{"compound": "Al2CuPt2FeTi2", "space_group": "P-4m2, #115", "system": "neutral Cu_Fe defect, 32-atom cell, from the pure elements", "method": "r²SCAN", "defect formation energy [eV]": 0.0}
{"compound": "Ga3RhSc3Si2", "space_group": "P31m, #157", "system": "Zr_Sc defect, 1 in 9", "method": "r²SCAN", "DOS near E_F (about ±0.4 eV) [states/eV per atom]": 0.333}
{"compound": "Cu2MgCaP2", "space_group": "P-3m1, #164", "system": "neutral Ca_i defect, 24-atom cell, from the pure elements", "method": "r2SCAN+rVV10", "defect formation energy [eV]": 2.4}
{"compound": "TlAgI2", "space_group": "I4/mcm, #140", "system": "(100) surface, 12.3 Å film", "method": "LDA", "electron affinity (EA) [eV]": 4.8}
{"compound": "Ti2C", "space_group": "P-62m, #189", "method": "MS-PBEl", "calculated E_g [eV]": 0.0}
{"compound": "α-V2O5", "space_group": "Pmmn, #59", "system": "H_O defect (1-fold site), 1 in 20", "method": "r²SCAN", "remark": "doubtful: the cell isn't fully relaxed", "total spin moment per cell [μ_B]": 1, "maximum local spin moment [μ_B]": 0.267}
{"compound": "KHgSe", "system": "(001) film, about 7 Å thick (on the ordered crystal's own axes), with Tl for the outermost K", "method": "r²SCAN", "ionization potential [eV]": 4.4}
{"compound": "Pt3Fe5", "space_group": "Cmmm, #65", "system": "Pd_Pt defect (next to 8 Fe and 4 Pt), 1 in 12", "method": "r²SCAN", "DOS near E_F (about ±0.4 eV) [states/eV per atom]": 0.656, "DOS spin polarization near E_F [%]": -60.11, "total spin moment per cell [μ_B]": 65.5, "maximum local spin moment [μ_B]": 3.204}
{"compound": "barytocalcite CaBaC2O6", "system": "(010) surface, 10.4 Å film", "method": "HISS", "calculated E_g [eV]": 6.5}
{"compound": "Zn6Pt4La", "space_group": "P-6m2, #187", "method": "r²SCAN", "a-axis length [Å]": 7.299, "c-axis length [Å]": 4.038}
{"compound": "Ta3Ru4Al", "space_group": "P4/mmm", "system": "(110) surface, 10.8 Å film", "method": "MS-PBEl", "DOS near E_F (about ±0.2 eV) [states/eV per atom]": 0.649}
{"compound": "In5N3As2", "space_group": "R-3m, #166", "system": "(11-20) surface, 6.9 Å film", "method": "HSE", "remark": "doubtful: this k-mesh is coarse for a metal", "E_vac − E_F [eV]": 4.6}